DFT results

## Mo2CP (space group P63/mmc), on the lattice of V2CP
HSE06 hybrid DFT results
remark: doubtful
mean density of states in a window of roughly ±0.2 eV centred on EF: 0.378 states/eV per atom

## Cs2SeI4 (space group I4/mmm), +3% biaxial strain in the (001) plane
DFT (PBEsol) results
remark: without LO-TO splitting
top zone-centre optical mode: 150 cm⁻¹